First-principles data

formula & space group & theory & volume [Å3/atom] \\
\hline
ordered Al$_{0.5}$Ga$_{0.5}$Cl$_{3}$ & C2 & PBE+D3(BJ) & 23 \\
PdCoFe$_{14}$ & Pm$\bar{3}$m & PET-OMat-S (machine-learned potential) & 12 \\
SnAgSe$_{2}$ & R$\bar{3}$m & DFT (PBE) & 24 \\
SnPbSSe & R3m & DFT (PBEsol) & 26 \\